{"compound": "Ba3Lu2O6", "space_group": "I4/mmm", "system": "(101) surface, 12.6 Å film", "method": "HSE06", "surface energy [J/m2]": 0.6}